First-principles data

CuCdGe₃As₅ [P1, triclinic] (temperature: 300) was studied in r2SCAN+rVV10, where its share of the heat-carrying phonons' scattering that is by four-phonon collisions at 300 K by the Boltzmann equation in r2SCAN equals 8.3 % and its free path beyond which half of the heat is carried at 300 K by the Boltzmann equation in r2SCAN equals 182.6 nm.
Within DFT (r2SCAN), the praseodymium molybdenum nitride PrMoN₃ [I4₁, tetragonal] (temperature: 300) is found to have a share of the heat-carrying phonons' scattering that is by four-phonon collisions at 300 K by the Boltzmann equation in r2SCAN of 6.4 % and a free path beyond which half of the heat is carried at 300 K by the Boltzmann equation in r2SCAN of 43.5 nm.